Computed values

| crystal | symmetry | system | theory | remark | result |
|---|---|---|---|---|---|
| non-crystalline In-Zn oxide of metal composition In:Zn = 1:3 | - | Zn atom (bonded to 4 O; 3.37 Å from the defect) at an O vacancy holding one H (charge -1; as H on metal; the missing O was bonded to 3 In and 1 Zn; nearest metals Zn at 1.8 Å, In at 1.9 Å, Zn at 2.0 Å, In at 2.8 Å and In at 3.7 Å) | HSE06 on r2SCAN geometries | such values missed their lab check; a learned potential made the glass; it may ionize in a larger cell; metals trap two of the electrons, and in HSE06 such forms are almost never as stable as charge +1; includes a lasting rearrangement of the glass | ⁶⁷Zn quadrupole coupling C_Q (eQV_zz/h) -34.5 MHz |
| wurtzite AlN | - | zirconium substitutional on aluminum neighboring a zirconium substitutional on aluminum, charge -1, spin 1/2, about Cs symmetry, nucleus: Al with 4 N at 1.83 to 1.90 Å, 3.25 Å from the atom with the most spin, mean of 2 alike | PBEsol on HSE06 geometries | the isotropic part lacks core polarization | ²⁷Al Fermi contact coupling A_iso 18.4 MHz; axial part b of the aluminum-27 hyperfine interaction (A∥ = A_iso + 2b) 1.10 MHz |
| RuTi | Pm-3m | Li migration by the vacancy mechanism, on Ru's site, paired with a vacancy of Ru | PBEsol on r2SCAN geometries | not checked against measurements; an upper bound; activation energies built on it missed their lab check | migration barrier in all three dimensions 4.11 eV; energy of the highest solute–vacancy exchange transition state above the lowest-energy solute–vacancy pair 2.52 eV |
| transition state for B diffusion into Co/Si-terminated CoSi2(110) | - | 1.2 B atoms per nm², between the lowest-energy surface and subsurface (depth ≤ 2.15 Å) sites | rev-vdW-DF2 | - | largest atomic displacement in the host lattice 1.17 Å; elastic strain energy stored in the host lattice 1.48 eV |